Calculated properties

PBEsol predicts that trigonal AlIn₂P₃ [P3̄m1, No. 164] has a volume of 18.8 Å³ per atom.